Calculated properties

crystal & case & functional & remark & result \\
\hline
(2×1)-reconstructed Si(100) carrying one H on every dimer atom & etch step (*Si)2(*SiH)SiCl + HCl(g) → (*Si)(*SiH)SiCl2 + *SiH (HCl breaking the Si-Si back bond), 1.18 nm² cell & r2SCAN+rVV10 & not checked against measurements & adsorption energy before reaction (negative if bound) -0.19 eV \\
α-cristobalite SiO2(101) with 4.9 single silanols per nm² & reaction O-WF5* + H2O → O-WF4(OH)* + HF (co-reactant's ligand exchange; following O-H* + WF6 → O-WF5* + HF; the grafted W is bonded to one O of the surface), 1.63 nm² cell & ωB97M-V//r2SCAN+rVV10 & not checked against measurements & adsorption energy before reaction (negative if bound) -0.68 eV; reaction energy (from the separated reactants to the separated products) 0.10 eV; reaction energy (from the separated reactants to the separated products, at the best site found) -0.05 eV; reaction energy (from the separated reactants to the adsorbed products, before desorption) 0.18 eV; desorption energy of the gaseous product -0.08 eV \\
β-Si3N4(10-10) with 4.5 NH2 and 4.5 NH per nm² & reaction N-H* + HfCl4 → N-HfCl3* + HCl (first ligand exchange), 1.32 nm² cell & HSE06-D3(BJ)//r2SCAN+rVV10 & not checked against measurements & adsorption energy before reaction (negative if bound) -2.34 eV; reaction energy (from the separated reactants to the separated products) -0.74 eV; reaction energy (from the separated reactants to the separated products, at the best site found) -0.97 eV; reaction energy (from the separated reactants to the adsorbed products, before desorption) -2.27 eV; desorption energy of the gaseous product 1.52 eV \\
H-terminated Si(001)-(2×1) & reaction Ge2H6(g) + H* → GeH3* + GeH4(g) (exchange with a surface group; the molecule's Ge atom gives one of its own H atoms to the leaving group, and takes the surface's) at a surface Ge atom next to Si, 2.36 nm² cell & rev-vdW-DF2//r2SCAN+rVV10 & not checked against measurements & adsorption energy before reaction (negative if bound) -0.34 eV; reaction energy (from the separated reactants to the separated products) -0.30 eV; reaction energy (from the separated reactants to the adsorbed products, before desorption) -0.51 eV; desorption energy of the gaseous product 0.21 eV \\